r2SCAN run on diffusion of the Ir vacancy along the Σ5 (310)[001] symmetric tilt grain boundary in CsCl-type IrAl (remark: not checked against measurements) finished: segregation energy referenced to the identical defect in bulk IrAl (negative values favor segregation) = 0.75 eV
RPBE run on diffusion of the Ir vacancy along the coincidence interface of IrAl(110) with Ta-terminated WC-type TaN(0001), matched at 9:16 surface cells, rotated by 5.9°, TaN strained by -0.4% and -4.2% (remark: the same calculation in r2SCAN missed its lab check; an idealized interface) finished: segregation energy referenced to the identical defect in bulk IrAl (negative values favor segregation) = 0.91 eV